[r²SCAN] BeSrSi (#194): net magnetic moment = 0.00 μB per atom